Simulation summary

MACE-MPA-0 (machine-learned potential) predicts that Y3Pt3Sn (space group Cmcm) has a shear modulus (Hill average) of 22.24 GPa, a Young's modulus (Hill average) of 61.46 GPa, a Poisson's ratio (Hill average) of 0.382, a longitudinal speed of sound in a polycrystal of 3.403 km/s, a transverse speed of sound in a polycrystal of 1.489 km/s and an elastic Debye temperature of 176.1 K. PET-MAD-S 1.6 (machine-learned potential) gives SnPb2S2Te (space group P3m1) a shear modulus (Hill average) of 23.86 GPa, a Young's modulus (Hill average) of 61.62 GPa, an elastic constant C11 of 77.86 GPa, an elastic constant C12 of 30.78 GPa, an elastic constant C13 of 39.00 GPa and an elastic constant C33 of 69.07 GPa.